Calculations on TiMo₈(010) surface (space group C2/m, No. 12) (8.8 Å film) with N12 yield an E_vac − EF of 4.19 eV.

Calculations on La incorporated on the Ba sublattice (La_Ba) in BaCrS₂ (space group P4/nmm, No. 129) (1 in 8) with HSE06 yield a calculated maximum gap around the Fermi energy of 1.086 eV, a calculated HOMO-LUMO energy gap ΔEHL of 0.000 eV, a net spin magnetisation per cell of 1 μB and a highest spin moment of any atom of 3.855 μB.

Calculations on HfTi₄Zn₅ (space group P4/mmm, No. 123) with r²SCAN+rVV10 yield a calculated energy gap of 0.00 eV.

Calculations on Ru incorporated on the Bi sublattice (Ru_Bi) in tetragonal zircon BiVO₄ (1 in 6) with r2SCAN yield a net spin magnetisation per cell of 5 μB and a highest spin moment of any atom of 3.695 μB.

Calculations on Ga incorporated on the Si sublattice (Ga_Si) in TaMn₂Si (space group Fm3̄m, No. 225) (1 in 8) with HSE06 (remark: doubtful: the cells may be in different spin or electronic states, so their differences needn't come from the stated change) yield an electronic DOS in a window of about ±0.4 eV centered on the Fermi energy of 0.242 states/eV per atom and a highest spin moment of any atom of 0.817 μB.

With PBEsol, we obtain for AgInTe₂(010) surface (space group Pna2₁, No. 33) (4.5 Å film) a surface energy σ of 0.26 J/m^2.

Calculations on Ba substituting for Sr in SrCa2ZnN (space group Pmmm) (1 in 6) with PBEsol yield an electronic DOS in a window of about ±0.4 eV centered on the Fermi energy of 0.714 states/eV per atom.

Calculations on K incorporated on the La sublattice (K_La) in LaCo₂BP (space group I4mm, No. 107) (1 in 5) with LDA yield an electronic DOS in a window of about ±0.4 eV centered on the Fermi energy of 0.587 states/eV per atom.